Calculated properties

A C atom (in C5H7CuO2; bonded to O and 2 C; one of 2 alike) of the adsorbed product of the step Cu(acac)2 → Cu(acac)* + acac* on bare Al(111) (coverage 0.91 per nm²) was studied in r²SCAN ΔSCF on r²SCAN+rVV10 geometries (remark: not checked against measurements; the product may have lower forms; a charge-transfer final state, so the main line may lie higher), where its E_B(C 1s) + Φ(adsorbate-free surface) − E_B(C 1s of C bonded to 4 H in gas-phase CH4) equals -0.75 eV and its final-state (FS) term of the C 1s CLS (ref. C bound to 4 H in CH4 gas, adsorbate-free surface WF added) equals -4.76 eV.
Within ωB97M-V//ωB97X-D3(BJ), the vapor-phase conversion of NbI5 and Al(CH3)2Cl into NbClI4 and Al(CH3)2I by exchange of ligands (remark: not checked against measurements) is found to have a ΔH of reaction at 298 K of 0.5 kJ/mol, a reaction Gibbs energy Δ_rG at 100 °C and 1 bar of -2.7 kJ/mol, a reaction Gibbs energy Δ_rG at 200 °C and 1 bar of -3.9 kJ/mol, a reaction Gibbs energy Δ_rG at 300 °C and 1 bar of -5.2 kJ/mol and a reaction Gibbs energy Δ_rG at 400 °C and 1 bar of -6.6 kJ/mol.
Within HSE06, Bi on Ge's site next to C on Ge's site in diamond-cubic Ge (space group Fd-3m) (at the measured lattice, charge 0, spin 1/2, about C3v symmetry, nucleus: Ge with 4 Ge at 2.45 Å, 8.37 Å from the atom with the most spin, mean of 3 alike) (remark: the isotropic part lacks core polarization) is found to have a ⁷³Ge hyperfine principal value A_1 (ordered by increasing magnitude) of -10.4 MHz, a ⁷³Ge A-tensor principal component (second largest in magnitude) of -10.6 MHz and a principal component of A(⁷³Ge) with the largest absolute value of -12.4 MHz.
Within HSE06-D3//r²SCAN+rVV10, Zr(NEtMe)4 adsorbed on hydroxylated bixbyite Y2O3(111), with 3.1 bridging OH per nm² (0.52 intact molecules per nm²) (remark: not checked against measurements) is found to have an electronic adsorption energy ΔE_ads, exothermic negative of -2.52 eV.
A Zn atom (with a share of the trapped electrons; neighbours O at 2.00, 2.01 and 2.08 Å; nearest metal Zn at 2.39 Å; 2.55 Å from the defect) at interstitial H (charge -1; as a hydroxyl; nearest metals Ga at 2.4 Å, Zn at 2.5 Å, Zn at 3.1 Å, Ga at 3.1 Å and Zn at 3.2 Å) in a-GaZnO (Ga:Zn = 2:1) was studied in r2SCAN (remark: a learned potential made the glass; it may ionize in a larger cell; metals trap two of the electrons), where its change in atomic-sphere s occupancy Δn_s (same atom, with the defect minus without) equals 0.10.
scission of the Ge–O linkage in Ge(GeH3)2(OH)–OGeH3 (cluster representing the native oxide on Ge) by the HF2⁻ anion in water (associative pathway, 3 additional explicit waters, etchant concentration 1 mol/L) was studied in ωB97M-V/SMD//B3LYP-D4 (remark: this method missed its lab check; no saddle was found, so a constrained structure stands in for it; in ωB97M-V/SMD it lies below a neighboring minimum, so is no barrier from that side), where its ΔG of TS2 vs. separated reactants (Ge–O cleavage, 25 °C) equals 29.1 kJ/mol.
An O atom (bonded to 2 In and 1 Zn; 3.91 Å from the defect) at interstitial H (charge -1; as a hydroxyl; nearest metals Zn at 2.5 Å, In at 2.5 Å, Zn at 2.6 Å, In at 2.7 Å and Zn at 2.7 Å) in a-InZnO (In:Zn = 1:3) was studied in r2SCAN (remark: such values missed their lab check; a learned potential made the glass; it may ionize in a larger cell; metals trap two of the electrons, and in HSE06 such forms are almost never as stable as charge +1), where its ¹⁷O NMR quadrupolar coupling parameter C_Q equals 4.99 MHz and its η_Q equals 0.28.
Within DD-r²SCAN, a Cr atom occupying an In lattice site (Cr_In) in zinc-blende indium phosphide (most favourable atomic arrangement for each defect charge) is found to have an E(1+/0) - E_VBM of 0.36 eV, a dε(+1/0)/dP, referenced to the VBM of 4 meV/GPa and a d[E_C − ε(+1/0)]/dP of 83 meV/GPa. Experiment gives InP (F-43m) a defect level above the valence band of 0.56 eV (for Cr, donor, substitutional, temperature-dependent Hall effect).
the gas-phase dissociation SnEt2Cl → SnEt2 + Cl was studied in CCSD(T)//ωB97X-D3(BJ) (remark: not checked against measurements), where its D_0 equals 3.02 eV.
An O atom (bonded to 1 In and 2 Ga at 1.89 to 2.12 Å) in amorphous In-Ga oxide (In:Ga = 1:1) (defect-free, quenched sample 7) was studied in r2SCAN (remark: such values missed their lab check; a learned potential made the glass), where its ¹⁷O NMR quadrupolar coupling parameter C_Q equals 4.76 MHz and its η_Q equals 0.35.
Within PBEsol, the band of the Si-O stretch of OH bonded to Mo and Si (one mode per cell) at the reacting site before the step O-H* + O-MoCl4* → (O)2MoCl3* + HCl (earlier: MoCl5 binds at O-H and loses Cl as HCl) on amorphous SiO2 surface carrying 4.1 × 10¹⁴ OH/cm² (1.5 nm² surface cell) (remark: one small patch, and a learned potential made the glass) is found to have a mean internuclear distance r of the bonds taking part in the stretch of 1.674 Å.
Within CCSD(T)//ωB97X-D3(BJ), gaseous GaMe2(SiCl3) (name: dimethyl(trichlorosilyl)gallium) (remark: not checked against measurements) is found to have an ionisation energy (vertical) of 9.45 eV, an adiabatic ionization potential of 8.55 eV, a VEA of 0.51 eV, an EA_ad of 1.08 eV and an E(neutral) − E(anion) at the anion's equilibrium geometry of 1.91 eV.